Computed values

Mo2MnB4 in Immm, #71 by r²SCAN -> shear modulus 167 GPa, Young's modulus 414 GPa
Au2HfO5 in Fdd2 by r²SCAN -> formation energy -1.44 eV per atom
ZrWO4 in C2/m by HSE06 -> calculated least direct gap 1.37 eV, calculated band gap with spin-orbit coupling 0.94 eV
Na15Sn4ReO18F2 in P-1, #2 by GW (G0W0 from HSE06) -> calculated band gap 5.25 eV
InTiF4 in Pnma, #62 by r²SCAN+U -> volume 16.2 Å³ per atom
BiGeSe4 in P3 by r²SCAN+rVV10 -> formation energy -0.26 eV per atom
MnTa9Nb2S6 in Pma2, #28 by r²SCAN+rVV10 -> volume 17.1 Å³ per atom
Cr2GeO5 in P-1, #2 by r²SCAN+U -> magnetic moment 0.00 μB per atom
Li2Bi4Se7 in P-3m1 by r²SCAN+rVV10 -> magnetic moment 0.00 μB per atom
SrRu2O4 in I4_1md, #109 by r²SCAN -> formation energy -1.61 eV per atom
Rb2KI2(112) surface in P4/nmm, #129 by r²SCAN+rVV10 -> surface energy 0.17 J/m²
Ni2MoO5 in Cc, #9 by r²SCAN+U -> formation energy -1.52 eV per atom
Al5BiP4 in P1, #1, no spin by r²SCAN+rVV10 -> density 3.49 g/cm³, cohesive energy 4.07 eV/atom
WFeBi2 in P-3m1 by r²SCAN+rVV10 -> largest atomic moment 2.95 μB, magnetisation 0.00 T, size of the spin polarisation at Fermi level 0.00 %, lead of parallel spins over the best other order -47 meV per magnetic atom
NiPd in P4/mmm, #123 by PBEsol+DMFT at 600 K with a fixed double counting, paramagnetic -> paramagnet's gap by DMFT 0.0 eV, mass enhancement by DMFT 2.10, electronic heat capacity coefficient γ by DMFT, per formula unit 27.8 mJ/(mol K²), largest instantaneous local moment along one axis by DMFT 1.07 μB, paramagnet's largest lasting local moment along one axis by DMFT 0.50 μB
CoPd5Si3 in Amm2, #38 by r²SCAN -> formation energy -0.58 eV per atom
Cr5Co11Ga8 in P-42m, #111 by r²SCAN -> bulk modulus 166 GPa
VCu2Zn in Imm2, #44 by r²SCAN -> magnetic moment 0.00 μB per atom
NdRu2O5 in Pnma, no spin by r²SCAN -> formation energy -1.90 eV per atom
V2AuGe in Pmmn, #59 by r²SCAN -> volume 15.2 Å³ per atom
NaCaSb in F-43m, #216 by r²SCAN -> formation energy -0.96 eV per atom
hexagonal yttrium manganite in P6_3cm, #185 by r²SCAN (remark: the magnetic order is undecided) -> largest atomic moment 3.17 μB, magnetisation 0.25 T, lead of parallel spins over the best other order -39 meV per magnetic atom; vs lab value: ordered moment = 3.5 μB (hexagonal YMnO3 type, for Mn, neutron diffraction); YMnO3 (hexagonal, P63cm): saturation moment per atom = 0.04 μB (in a saturating field, average per Mn over oxygen-deficient strained film on Al2O3 with coexisting ferromagnetic and antiferromagnetic regions, SQUID magnetometry)
BaC2O4·H2O in C2/m, #12 by r²SCAN+rVV10 -> formation energy -1.74 eV per atom
RbSbO3 in Pn-3, #201 by HSE06 -> calculated band gap 3.62 eV